DFT results

| crystal | case | method | remark | result |
|---|---|---|---|---|
| amorphous Ga-Zn oxide (Ga:Zn = 1:1) | O atom (bonded to 1 Ga and 2 Zn; 3.48 Å from the defect) at an O vacancy (charge +2; the missing O was bonded to 2 Ga and 1 Zn; nearest metals Ga at 2.0 Å, Ga at 2.1 Å, Zn at 2.1 Å, Ga at 2.2 Å and Ga at 3.2 Å) | r2SCAN | such values missed their lab check; a learned potential made the glass; includes a lasting rearrangement of the glass | ¹⁷O quadrupolar coupling constant C_Q 5.98 MHz; EFG asymmetry parameter η 0.05 |
| In₂O₃ (amorphous) | O atom (bonded to 3 In; 3.43 Å from the defect) at an O vacancy (charge +2; the missing O was bonded to 3 In; nearest metals In at 2.2 Å, In at 2.3 Å, In at 2.4 Å, In at 3.1 Å and In at 3.2 Å) | HSE06 on r²SCAN geometries | such values missed their lab check; a learned potential made the glass | ¹⁷O quadrupolar coupling constant C_Q 4.69 MHz |
| a-InGaZnO (In:Ga:Zn = 1:1:2) | O atom (bonded to 1 In, 1 Ga and 2 Zn at 1.87 to 2.31 Å), defect-free, melt-quenched sample 8 | LAK on r²SCAN geometries | such values missed their lab check; a learned potential made the glass | ¹⁷O quadrupolar coupling constant C_Q 3.31 MHz |
| amorphous ternary oxide containing indium and zinc in a mole ratio of 1 to 2 | O atom (bonded to 1 In and 3 Zn; 3.40 Å from the defect) at interstitial H (charge +1; as a hydroxyl; nearest metals Zn at 2.4 Å, Zn at 2.4 Å, Zn at 2.5 Å, Zn at 2.6 Å and In at 2.8 Å) | LAK on r²SCAN geometries | such values missed their lab check; a learned potential made the glass | ¹⁷O quadrupolar coupling constant C_Q 1.43 MHz |
| a-InGaZnO (In:Ga:Zn = 3:2:1) | O atom (bonded to 2 In and 1 Zn at 1.98 to 2.12 Å), defect-free, melt-quenched sample 5 | r²SCAN with semicore states | such values missed their lab check; a learned potential made the glass | ¹⁷O quadrupolar coupling constant C_Q -3.80 MHz |
| Ga₂O₃ (amorphous) | O atom (bonded to 3 Ga; 3.96 Å from the defect) at an O vacancy holding one H (charge +1; as H on metal; the missing O was bonded to 3 Ga; nearest metals Ga at 2.0 Å, Ga at 2.0 Å, Ga at 2.2 Å, Ga at 3.1 Å and Ga at 3.3 Å) | HSE06 on r²SCAN geometries | such values missed their lab check; a learned potential made the glass | ¹⁷O quadrupolar coupling constant C_Q 6.01 MHz |
| amorphous Ga-Zn oxide (Ga:Zn = 5:1) | O atom (bonded to 2 Ga and 1 Zn; 3.45 Å from the defect) at interstitial H (charge +1; as a hydroxyl; nearest metals Ga at 2.4 Å, Ga at 2.4 Å, Ga at 2.5 Å, Ga at 2.9 Å and Zn at 3.1 Å) | r2SCAN | such values missed their lab check; a learned potential made the glass | ¹⁷O quadrupolar coupling constant C_Q 5.28 MHz; EFG asymmetry parameter η 0.45 |
| a-InGaZnO (In:Ga:Zn = 5:1:3) | O atom (bonded to 1 In, 1 Ga and 2 Zn; 3.34 Å from the defect) at interstitial H (charge -1; as a hydroxyl; nearest metals Zn at 2.6 Å, Zn at 2.6 Å, In at 2.6 Å, In at 2.6 Å and Ga at 2.7 Å) | HSE06 on r²SCAN geometries | such values missed their lab check; a learned potential made the glass; metals trap two of the electrons, and in HSE06 such forms are almost never as stable as charge +1; includes a lasting rearrangement of the glass | ¹⁷O quadrupolar coupling constant C_Q -2.71 MHz |
| amorphous In-Ga oxide (In:Ga = 1:5) | O atom (bonded to 3 Ga; 2.56 Å from the defect) at an O vacancy holding one H (charge -1; as H on metal; the missing O was bonded to 4 Ga; nearest metals Ga at 1.4 Å, Ga at 1.8 Å, Ga at 2.3 Å, Ga at 2.5 Å and Ga at 3.3 Å) | r2SCAN | such values missed their lab check; a learned potential made the glass; it may ionize in a larger cell; metals trap two of the electrons, and in HSE06 such forms are almost never as stable as charge +1; the sign means little, as η is near 1 | ¹⁷O quadrupolar coupling constant C_Q -4.71 MHz; EFG asymmetry parameter η 0.90 |
| amorphous ternary oxide containing indium and zinc in a mole ratio of 5 to 1 | O atom (neighbours In at 2.11 Å (which has 5 O), In at 2.14 Å (5 O), In at 2.20 Å (5 O); 3.22 Å from the defect) at an O vacancy (charge +2; the missing O was bonded to 3 In; nearest metals In at 2.3 Å, In at 2.5 Å, In at 3.0 Å, In at 3.6 Å and In at 3.7 Å) | r2SCAN | such values missed their lab check; a learned potential made the glass; includes a lasting rearrangement of the glass; the sign means little, as η is near 1 | ¹⁷O quadrupolar coupling constant C_Q 4.26 MHz; EFG asymmetry parameter η 0.90 |
| amorphous In-Zn oxide (In:Zn = 1:5) | O atom (bonded to 2 In and 2 Zn; 2.90 Å from the defect) at an O vacancy holding one H (charge +1; as H on metal; the missing O was bonded to 4 Zn; nearest metals Zn at 1.9 Å, Zn at 2.0 Å, Zn at 2.0 Å, Zn at 2.6 Å and In at 3.0 Å) | r2SCAN | such values missed their lab check; a learned potential made the glass; the sign means little, as η is near 1 | ¹⁷O quadrupolar coupling constant C_Q 2.13 MHz; EFG asymmetry parameter η 0.97 |
| amorphous ternary oxide containing indium and gallium in a mole ratio of 1 to 2 | O atom (bonded to 3 Ga; 2.88 Å from the defect) at an O vacancy holding one H (charge +1; as H on metal; the missing O was bonded to 3 Ga; nearest metals Ga at 1.6 Å, Ga at 2.8 Å, Ga at 2.9 Å, In at 3.1 Å and Ga at 3.5 Å) | LAK on r²SCAN geometries | such values missed their lab check; a learned potential made the glass | ¹⁷O quadrupolar coupling constant C_Q 4.90 MHz |
| amorphous In-Ga oxide (In:Ga = 2:1) | O atom (bonded to 1 In and 2 Ga; 3.51 Å from the defect) at an O vacancy (charge +2; the missing O was bonded to 3 In; nearest metals In at 2.2 Å, In at 2.3 Å, In at 2.5 Å, In at 3.4 Å and In at 3.4 Å) | r2SCAN | such values missed their lab check; a learned potential made the glass; the sign means little, as η is near 1 | ¹⁷O quadrupolar coupling constant C_Q -4.73 MHz; EFG asymmetry parameter η 0.95 |
| a-InGaZnO (In:Ga:Zn = 2:1:3) | O atom (bonded to 1 In and 3 Zn; 3.44 Å from the defect) at an O vacancy with one H 2.6 Å away (charge -1; as H on metal; the missing O was bonded to 3 In and 1 Zn; the metals nearest to the vacant site are In at 1.8 Å, Zn at 2.3 Å, In at 2.3 Å, In at 2.6 Å and Zn at 2.8 Å) | LAK on r²SCAN geometries | such values missed their lab check; a learned potential made the glass; it may ionize in a larger cell; metals trap two of the electrons, and in HSE06 such forms are almost never as stable as charge +1 | ¹⁷O quadrupolar coupling constant C_Q 2.43 MHz |
| amorphous ternary oxide containing gallium and zinc in a mole ratio of 2 to 1 | O atom (bonded to 1 Ga and 3 Zn; to 2 Ga and 3 Zn without the defect; 2.33 Å from the defect) at an O vacancy holding one H (charge +1; as H on metal; the missing O was bonded to 2 Ga and 2 Zn; nearest metals Zn at 1.9 Å, Ga at 1.9 Å, Zn at 2.4 Å, Ga at 2.4 Å and Zn at 3.4 Å) | r2SCAN | such values missed their lab check; a learned potential made the glass | ¹⁷O quadrupolar coupling constant C_Q -3.23 MHz; EFG asymmetry parameter η 0.56 |
| a-InGaZnO (In:Ga:Zn = 1:4:1) | O atom (bonded to 2 Ga and 1 Zn; 2.55 Å from the defect) at interstitial H (charge -1; as H on metal; nearest metals Zn at 1.7 Å, In at 1.8 Å, Ga at 2.8 Å, Ga at 2.9 Å and Ga at 3.4 Å) | r2SCAN | such values missed their lab check; a learned potential made the glass; usually not the lowest form at this charge | ¹⁷O quadrupolar coupling constant C_Q 4.32 MHz; EFG asymmetry parameter η 0.76 |
| amorphous Ga-Zn oxide (Ga:Zn = 1:2) | O atom (bonded to 4 Zn at 1.92 to 2.16 Å), defect-free, quenched sample 3 | LAK on r²SCAN geometries | such values missed their lab check; a learned potential made the glass | ¹⁷O quadrupolar coupling constant C_Q -1.37 MHz |
| amorphous ternary oxide containing indium and gallium in a mole ratio of 1 to 1 | O atom (bonded to 1 In and 2 Ga at 1.85 to 2.17 Å), defect-free, melt-quenched sample 6 | LAK on r²SCAN geometries | such values missed their lab check; a learned potential made the glass | ¹⁷O quadrupolar coupling constant C_Q 3.61 MHz |
| amorphous In-Zn oxide (In:Zn = 2:1) | O atom (bonded to 2 In and 2 Zn; 2.96 Å from the defect) at interstitial H (charge -1; as a hydroxyl; nearest metals Zn at 2.4 Å, Zn at 2.6 Å, In at 2.7 Å, In at 2.8 Å and In at 2.8 Å) | HSE06 on r²SCAN geometries | such values missed their lab check; a learned potential made the glass; it may ionize in a larger cell; metals trap two of the electrons, and in HSE06 such forms are almost never as stable as charge +1; the sign means little, as η is near 1 | ¹⁷O quadrupolar coupling constant C_Q -1.98 MHz |
| a-InGaZnO (In:Ga:Zn = 1:3:2) | O atom (bonded to 1 Ga and 3 Zn; 2.83 Å from the defect) at an O vacancy holding one H (charge -1; as H on metal; the missing O was bonded to 2 Ga and 2 Zn; nearest metals Ga at 1.8 Å, Zn at 2.2 Å, Ga at 2.4 Å, Zn at 3.3 Å and Ga at 3.6 Å) | HSE06 on r²SCAN geometries | such values missed their lab check; a learned potential made the glass; metals trap two of the electrons, and in HSE06 such forms are almost never as stable as charge +1 | ¹⁷O quadrupolar coupling constant C_Q 2.62 MHz |
| amorphous In-Ga-Zn oxide (In:Ga:Zn = 1:2:1) | O atom (bonded to 2 Ga and 1 Zn; 2.88 Å from the defect) at an O vacancy (charge 0; the missing O was bonded to 1 In and 2 Ga; nearest metals Ga at 1.6 Å, Ga at 1.6 Å, In at 2.9 Å, Ga at 3.1 Å and Zn at 3.1 Å) | r2SCAN | such values missed their lab check; a learned potential made the glass | ¹⁷O quadrupolar coupling constant C_Q -4.95 MHz; EFG asymmetry parameter η 0.58 |
| amorphous ternary oxide containing gallium and zinc in a mole ratio of 1 to 5 | O atom (bonded to 4 Zn; 3.09 Å from the defect) at interstitial H (charge -1; as H on metal; nearest metals Zn at 1.6 Å, Zn at 1.6 Å, Zn at 2.8 Å, Zn at 2.9 Å and Zn at 3.2 Å) | r2SCAN | such values missed their lab check; a learned potential made the glass; usually not the lowest form at this charge; includes a lasting rearrangement of the glass | ¹⁷O quadrupolar coupling constant C_Q -1.82 MHz; EFG asymmetry parameter η 0.76 |
| amorphous ternary oxide containing indium and zinc in a mole ratio of 1 to 3 | O atom (bonded to 2 In and 2 Zn; 3.14 Å from the defect) at an O vacancy holding two H (charge +2; as one H on metal and a hydroxyl; the missing O was bonded to 3 In and 1 Zn; nearest metals Zn at 1.7 Å, In at 2.0 Å, In at 2.6 Å, In at 3.0 Å and In at 3.6 Å) | r2SCAN | such values missed their lab check; a learned potential made the glass | ¹⁷O quadrupolar coupling constant C_Q 2.63 MHz; EFG asymmetry parameter η 0.41 |
| amorphous In-Ga-Zn oxide (In:Ga:Zn = 4:1:1) | O atom (bonded to 1 In, 1 Ga and 1 Zn at 1.85 to 2.17 Å), defect-free, quenched sample 6 | LAK on r²SCAN geometries | such values missed their lab check; a learned potential made the glass | ¹⁷O quadrupolar coupling constant C_Q 2.33 MHz |
| underdense amorphous InGaZnO₄ of density 5.24 g/cm³ | O atom (bonded to 2 In and 1 Ga; to 3 In and 1 Ga without the defect; 3.14 Å from the defect) at an O vacancy with one H 3.1 Å away (charge -1; as H on metal; the missing O was bonded to 1 In, 2 Ga and 1 Zn; the metals nearest to the vacant site are Zn at 1.6 Å, In at 2.0 Å, Ga at 2.3 Å, In at 3.2 Å and Ga at 3.4 Å) | LAK on r²SCAN geometries | such values missed their lab check; a learned potential made the glass; it may ionize in a larger cell; metals trap two of the electrons, and in HSE06 such forms are almost never as stable as charge +1 | ¹⁷O quadrupolar coupling constant C_Q 4.21 MHz |
| amorphous In-Ga-Zn oxide (In:Ga:Zn = 2:3:1) | O atom (bonded to 1 In and 3 Ga; 3.08 Å from the defect) at an O vacancy (charge 0; the missing O was bonded to 2 In and 1 Ga; nearest metals Ga at 1.5 Å, In at 2.4 Å, In at 2.5 Å, Zn at 2.9 Å and Ga at 2.9 Å) | HSE06 on r²SCAN geometries | such values missed their lab check; a learned potential made the glass | ¹⁷O quadrupolar coupling constant C_Q -2.48 MHz |
| amorphous In-Ga-Zn oxide (In:Ga:Zn = 2:1:1) | O atom (bonded to 3 In and 1 Ga; 3.31 Å from the defect) at an O vacancy with one H 2.1 Å away (charge -1; as H on metal; the missing O was bonded to 2 Ga and 1 Zn; the metals nearest to the vacant site are Ga at 1.6 Å, Zn at 1.9 Å, Ga at 1.9 Å, Ga at 2.7 Å and Zn at 3.4 Å) | r2SCAN | such values missed their lab check; a learned potential made the glass; it may ionize in a larger cell; metals trap two of the electrons, and in HSE06 such forms are almost never as stable as charge +1 | ¹⁷O quadrupolar coupling constant C_Q -1.24 MHz; EFG asymmetry parameter η 0.46 |
| amorphous ternary oxide containing indium and zinc in a mole ratio of 1 to 1 | O atom (neighbours Zn at 2.01 Å (which has 4 O), Zn at 2.04 Å (4 O), In at 2.13 Å (5 O), In at 2.15 Å (5 O); 3.94 Å from the defect) at an O vacancy holding one H (charge +1; as H on metal; the missing O was bonded to 3 In; nearest metals In at 1.9 Å, In at 2.3 Å, In at 2.6 Å, Zn at 3.3 Å and Zn at 3.3 Å) | LAK on r²SCAN geometries | such values missed their lab check; a learned potential made the glass; includes a lasting rearrangement of the glass | ¹⁷O quadrupolar coupling constant C_Q 2.97 MHz; EFG asymmetry parameter η 0.52 |
| a-InGaZnO (In:Ga:Zn = 1:1:4) | O atom (bonded to 1 In, 1 Ga and 1 Zn; 3.42 Å from the defect) at interstitial H (charge -1; as a hydroxyl; nearest metals Zn at 2.4 Å, Ga at 2.6 Å, Zn at 2.6 Å, Ga at 2.7 Å and Zn at 2.8 Å) | HSE06 on r²SCAN geometries | such values missed their lab check; a learned potential made the glass; the structure isn't a minimum in HSE06; it may ionize in a larger cell; metals trap two of the electrons, and in HSE06 such forms are almost never as stable as charge +1; includes a lasting rearrangement of the glass | ¹⁷O quadrupolar coupling constant C_Q 5.37 MHz |